DFT results

Within r2SCAN+rVV10, trigonal sodium niobium selenide Na$_2$NbSe$_3$ (P$\bar{3}$1m) is found to have a density of 4.60 g/cc, an E$_{compound}$ − E$_{competing}$ phases of 73 meV/atom, an E$_{coh}$ per atom of 3.96 eV atom⁻¹ and a DOS(E$_F$) of 0.12 per eV per atom. Within r2SCAN+U, triclinic nickel indium oxide NiIn$_2$O$_5$ (P$\bar{1}$) is found to have a density of 6.53 g/cc and an E$_{compound}$ − E$_{competing}$ phases of 84 meV/atom. tetragonal intermetallic Ni$_2$Pd$_4$Ag (I4/mmm) was studied in DFT (r2SCAN), where its density equals 10.94 g/cc, its E$_{compound}$ − E$_{competing}$ phases equals 21 meV/atom, its E$_{coh}$ per atom equals 4.10 eV atom⁻¹ and its DOS(E$_F$) equals 0.88 per eV per atom. Within DFT (r2SCAN), hexagonal Ti$_5$C$_2$S (P6$_3$mc) is found to have a density of 4.55 g/cc, an E$_{coh}$ per atom of 6.14 eV atom⁻¹ and a DOS(E$_F$) of 0.527 per eV per atom. Within r2SCAN+U, rhombohedral chromium rhodium oxide CrRh$_3$O$_6$ (R3) is found to have a density of 7.31 g/cc and an E$_{compound}$ − E$_{competing}$ phases of 17 meV/atom. Mn2CrSbS6 (C2/c) was studied in r2SCAN+rVV10, where its density equals 3.85 g/cc, its E$_{compound}$ − E$_{competing}$ phases equals 44 meV/atom, its E$_{coh}$ per atom equals 3.97 eV atom⁻¹ and its DOS(E$_F$) equals 0.10 per eV per atom. monoclinic KBaMnFeVO$_9$P (C2/m) was studied in r2SCAN+U, where its density equals 3.69 g/cc. Within r2SCAN+rVV10, orthorhombic magnesium zinc beryllium telluride MgZn$_2$Be$_2$Te$_5$ (P222$_1$) is found to have a density of 5.06 g/cc, an E$_{compound}$ − E$_{competing}$ phases of 22 meV/atom and an E$_{coh}$ per atom of 3.13 eV atom⁻¹. hexagonal Cu$_5$Ca$_6$PS$_7$ (P6$_3$/mmc) was studied in DFT (r2SCAN), where its density equals 3.67 g/cc, its E$_{compound}$ − E$_{competing}$ phases equals 33 meV/atom, its E$_{coh}$ per atom equals 4.52 eV atom⁻¹ and its DOS(E$_F$) equals 0.02 per eV per atom. orthorhombic BeB$_2$C$_2$ (Pnnm) was studied in DFT (r2SCAN), where its density equals 2.95 g/cc, its E$_{compound}$ − E$_{competing}$ phases equals 273 meV/atom and its E$_{coh}$ per atom equals 6.17 eV atom⁻¹. triclinic Zn$_3$Ge$_3$N$_4$ (P1) was studied in DFT (r2SCAN), where its density equals 6.04 g/cc, its E$_{compound}$ − E$_{competing}$ phases equals 56 meV/atom, its E$_{coh}$ per atom equals 3.73 eV atom⁻¹ and its DOS(E$_F$) equals 0.03 per eV per atom. NbGe3 (Cmce) (no spin) was studied in DFT (r2SCAN), where its density equals 6.94 g/cc, its E$_{coh}$ per atom equals 4.45 eV atom⁻¹ and its DOS(E$_F$) equals 0.539 per eV per atom. Within DFT (r2SCAN), rhombohedral BeSiO$_3$ (R$\bar{3}$c) is found to have a density of 3.88 g/cc, an E$_{compound}$ − E$_{competing}$ phases of 268 meV/atom and an E$_{coh}$ per atom of 6.14 eV atom⁻¹. Within DFT (r2SCAN), monoclinic scandium gallium oxide ScGa$_3$O$_3$ (C2/m) is found to have a density of 5.02 g/cc, an E$_{compound}$ − E$_{competing}$ phases of 107 meV/atom, an E$_{coh}$ per atom of 5.04 eV atom⁻¹ and a DOS(E$_F$) of 0.06 per eV per atom. Within DFT (r2SCAN), monoclinic Nb$_2$MnNiCa$_2$Sr$_2$O$_{12}$ (Cc) is found to have a density of 5.21 g/cc, an E$_{compound}$ − E$_{competing}$ phases of 22 meV/atom and an E$_{coh}$ per atom of 5.98 eV atom⁻¹. trigonal zinc tin antimonide ZnSnSb$_2$ (P3m1) was studied in r2SCAN+rVV10, where its density equals 5.72 g/cc, its E$_{compound}$ − E$_{competing}$ phases equals 45 meV/atom, its E$_{coh}$ per atom equals 2.72 eV atom⁻¹ and its DOS(E$_F$) equals 0.10 per eV per atom. In the lab, ZnSnSb2 (phase not stated) shows a density of 5.72 g/cm³ (298 K, pycnometry). triclinic titanium molybdenum selenide TiMo$_6$Se$_8$ (P$\bar{1}$) was studied in r2SCAN+rVV10, where its density equals 6.82 g/cc, its E$_{compound}$ − E$_{competing}$ phases equals -2 meV/atom and its E$_{coh}$ per atom equals 4.89 eV atom⁻¹. tetragonal barium silver tantalum oxide Ba$_2$AgTaO$_5$ (I4/mmm) was studied in DFT (r2SCAN), where its density equals 7.16 g/cc, its E$_{compound}$ − E$_{competing}$ phases equals 219 meV/atom and its E$_{coh}$ per atom equals 5.75 eV atom⁻¹. LaSi3As5 (P21) was studied in r2SCAN+rVV10, where its density equals 4.78 g/cc, its E$_{compound}$ − E$_{competing}$ phases equals 51 meV/atom, its E$_{coh}$ per atom equals 4.22 eV atom⁻¹ and its DOS(E$_F$) equals 0.02 per eV per atom. Within r2SCAN+rVV10, monoclinic magnesium gallium titanium oxide MgGa$_2$TiO$_6$ (P2/c) is found to have a density of 4.94 g/cc, an E$_{compound}$ − E$_{competing}$ phases of 15 meV/atom and an E$_{coh}$ per atom of 5.70 eV atom⁻¹. Within DFT (r2SCAN), monoclinic titanium carbide Ti$_4$C (C2/m) is found to have a density of 4.48 g/cc, an E$_{compound}$ − E$_{competing}$ phases of 81 meV/atom, an E$_{coh}$ per atom of 5.64 eV atom⁻¹ and a DOS(E$_F$) of 0.89 per eV per atom. Within DFT (r2SCAN), orthorhombic lanthanum hafnium oxide La$_2$HfO$_4$ (Cmce) is found to have a density of 7.14 g/cc, an E$_{compound}$ − E$_{competing}$ phases of 109 meV/atom and an E$_{coh}$ per atom of 7.03 eV atom⁻¹. tetragonal titanium indium carbide TiIn$_2$C (P4/nmm) was studied in DFT (r2SCAN), where its density equals 6.65 g/cc, its E$_{coh}$ per atom equals 4.75 eV atom⁻¹ and its DOS(E$_F$) equals 0.29 per eV per atom. rhombohedral aluminum rhodium oxide AlRhO$_3$ (R$\bar{3}$) (no spin) was studied in r2SCAN+U, where its density equals 6.14 g/cc.